Simulation summary

| crystal | space group | system | functional | result |
|---|---|---|---|---|
| α-Ti | P63/mmc | -2.4% biaxial strain in the (10-10) plane, other dimensions held | PET-MAD-S 1.6 (machine-learned potential) | E_strained − E_unstrained 12.71 meV/atom; mean in-plane stress σ∥ (positive = tensile) -4.895 GPa |
| TiSi6C7 | R3m | +1.5% biaxial strain in the (0001) plane | MACE-MPA-0 (machine-learned potential) | E_strained − E_unstrained 7.445 meV/atom; mean in-plane stress σ∥ (positive = tensile) 7.114 GPa |
| FePdCo2 | I4/mmm | +2.4% biaxial strain in the (001) plane | CHGNet 0.3.0 (machine-learned potential) | E_strained − E_unstrained 1.043 meV/atom; mean in-plane stress σ∥ (positive = tensile) 0.591 GPa |
| Ga4NPAs2 | I-4 | -1% biaxial strain in the (001) plane | GFN1-xTB (tight binding) | E_strained − E_unstrained 1.346 meV/atom; mean in-plane stress σ∥ (positive = tensile) -1.063 GPa |
| B2 TiRu | Pm-3m | +3.6% biaxial strain in the (111) plane | MACE-MPA-0 (machine-learned potential) | E_strained − E_unstrained 35.71 meV/atom; mean in-plane stress σ∥ (positive = tensile) 10.37 GPa |
| Hf3S4Se2 | P-3m1 | +2.25% shear strain between [0001] and [1-100] | SevenNet-l3i5+D3(BJ) (machine-learned potential) | E_strained − E_unstrained 0.558 meV/atom; shear stress component 0.356 GPa |
| MnNi2Ge2 | Cmcm | +5.4% shear strain between [010] and [100] | PET-OMat-S (machine-learned potential) | E_strained − E_unstrained 5.684 meV/atom; shear stress component 2.388 GPa |
| RbKAs2F12 | P-1 | +0.8% biaxial strain in the (001) plane | GGA-PBEsol | E_strained − E_unstrained 0.193 meV/atom; mean in-plane stress σ∥ (positive = tensile) 0.200 GPa |
| InGa5N6 | P31m | -2% biaxial strain in the (10-10) plane | PET-MAD-S 1.6+D3(BJ) (machine-learned potential) | E_strained − E_unstrained 10.42 meV/atom; mean in-plane stress σ∥ (positive = tensile) -7.128 GPa |
| rocksalt KCl | - | -2.4% biaxial strain in the (001) plane | GGA-PBEsol | E_strained − E_unstrained 5.451 meV/atom; mean in-plane stress σ∥ (positive = tensile) -1.325 GPa |
| GeSi2O6 | C222 | -0.8% uniaxial strain along [001] | rigid-ion Morse (force field) | E_strained − E_unstrained 0.259 meV/atom; uniaxial stress (tension positive) -0.685 GPa |
| Si5C4Ge | Cm | +0.5% uniaxial strain along [100] | PET-OMAD-S (machine-learned potential) | E_strained − E_unstrained 0.363 meV/atom; uniaxial stress (tension positive) 1.867 GPa |
| ScGeBi3Se7 | P3m1 | +3.6% shear strain between [0001] and [11-20] | DFT-LDA | E_strained − E_unstrained 2.266 meV/atom; shear stress component 0.718 GPa |
| K2SiF6 | Fm-3m | -0.5% biaxial strain in the (111) plane | PET-MAD-S 1.6+D3(BJ) (machine-learned potential) | E_strained − E_unstrained 0.157 meV/atom; mean in-plane stress σ∥ (positive = tensile) -0.311 GPa |
| Pt2NCl | P-4m2 | +1.6% biaxial strain in the (001) plane | PET-OMat-S (machine-learned potential) | E_strained − E_unstrained 3.079 meV/atom; mean in-plane stress σ∥ (positive = tensile) 1.886 GPa |
| WRe3O12 | Pmm2 | -0.8% uniaxial strain along [100] | rVV10 | E_strained − E_unstrained 0.556 meV/atom; uniaxial stress (tension positive) -1.849 GPa |
| In6WO12 | R-3 | +0.75% biaxial strain in the (0001) plane | MACE-MPA-0 (machine-learned potential) | E_strained − E_unstrained 1.005 meV/atom; mean in-plane stress σ∥ (positive = tensile) 1.648 GPa |
| ScAl3O6 | P-3m1 | -1% biaxial strain in the (0001) plane | PET-MAD-S 1.6 (machine-learned potential) | E_strained − E_unstrained 2.852 meV/atom; mean in-plane stress σ∥ (positive = tensile) -4.836 GPa |
| HfZrNi2Sn2 | R3m | +2% uniaxial strain along [0001] | PET-MAD-S 1.6+D3(BJ) (machine-learned potential) | E_strained − E_unstrained 3.751 meV/atom; uniaxial stress (tension positive) 3.207 GPa |
| Cd2ZnS2Se | P3m1 | +1.5% biaxial strain in the (0001) plane | SevenNet-0 (machine-learned potential) | E_strained − E_unstrained 2.824 meV/atom; mean in-plane stress σ∥ (positive = tensile) 1.173 GPa |
| rhombohedral Bi2Se3 | - | -0.8% biaxial strain in the (0001) plane | PBE+D3(BJ) | E_strained − E_unstrained 0.968 meV/atom; mean in-plane stress σ∥ (positive = tensile) -0.681 GPa |
| Hf3ZrSe7Te | - | sheet, +2.4% biaxial strain in its plane | PET-OMat-S (machine-learned potential) | E_strained − E_unstrained 10.56 meV/atom; mean in-plane 2D stress (positive = tensile) 1.599 N/m |
| α-WP2 | - | +4.5% shear strain between [010] and [001] | MACE-MPA-0 (machine-learned potential) | E_strained − E_unstrained 9.632 meV/atom; shear stress component 4.581 GPa |
| Bi2Te2S | - | sheet, +4% biaxial strain in its plane | PET-OMAD-S+D3(BJ) (machine-learned potential) | E_strained − E_unstrained 20.05 meV/atom; mean in-plane 2D stress (positive = tensile) 2.429 N/m |
| Sr2TiNbO6 | P4/mmm | +2.4% biaxial strain in the (100) plane, other dimensions held | PET-MAD-S 1.6 (machine-learned potential) | E_strained − E_unstrained 17.93 meV/atom; mean in-plane stress σ∥ (positive = tensile) 9.017 GPa |
| Al2PAs | R3m | -2.4% biaxial strain in the (0001) plane | GGA-PBEsol | E_strained − E_unstrained 14.10 meV/atom; mean in-plane stress σ∥ (positive = tensile) -4.420 GPa |
| Zr3Ge3N8 | Imm2 | +2% uniaxial strain along [001] | MACE-MPA-0 (machine-learned potential) | E_strained − E_unstrained 1.519 meV/atom; uniaxial stress (tension positive) 1.748 GPa |
| PdNi6Cu2Sn3 | P-3m1 | -4.5% biaxial strain in the (0001) plane, other dimensions held | PET-OMat-S (machine-learned potential) | E_strained − E_unstrained 73.28 meV/atom; mean in-plane stress σ∥ (positive = tensile) -21.74 GPa |
| KSbSe2 | P2/c | -1.5% biaxial strain in the (100) plane | GGA-PBE | E_strained − E_unstrained 1.340 meV/atom; mean in-plane stress σ∥ (positive = tensile) -0.419 GPa |
| TiCrN2 | P3m1 | -0.75% uniaxial strain along [0001] | PET-OMat-S (machine-learned potential) | E_strained − E_unstrained 0.097 meV/atom; uniaxial stress (tension positive) 0.059 GPa |
| TiHf2NbO8 | P2 | +1.5% uniaxial strain along [010] | MACE-MPA-0 (machine-learned potential) | E_strained − E_unstrained 1.080 meV/atom; uniaxial stress (tension positive) 1.774 GPa |
| RbAuSe | Cmcm | +4.5% biaxial strain in the (001) plane | DFT-LDA | E_strained − E_unstrained 14.12 meV/atom; mean in-plane stress σ∥ (positive = tensile) 1.547 GPa |